Computed values

## La₂MgZrS₆ in P2₁/c
r²SCAN+rVV10 results
modulus of elasticity in shear: 36 GPa
E: 94 GPa

## C15 LaMg₂
r2SCAN meta-GGA results
modulus of elasticity in shear: 22 GPa
E: 55 GPa

## Li₆Mg₂CdSi₃Te₁₂ in I4̄
r2SCAN meta-GGA results
modulus of elasticity in shear: 12 GPa
E: 31 GPa

## Pb₃O₄ (lead(II,IV) oxide) in Pbam
r2SCAN meta-GGA results
modulus of elasticity in shear: 24 GPa
E: 61 GPa

## CaSnTe₂ in C2/m
r²SCAN+rVV10 results
modulus of elasticity in shear: 26 GPa
E: 66 GPa

## ZrIBr in Pnnm
r2SCAN meta-GGA results
modulus of elasticity in shear: 14 GPa
E: 34 GPa

## ε-tricopper antimonide in Pmmn
r2SCAN meta-GGA results
modulus of elasticity in shear: 25 GPa
E: 70 GPa

## ZnBeS₂ in Pmn2₁
r2SCAN meta-GGA results
modulus of elasticity in shear: 49 GPa
E: 124 GPa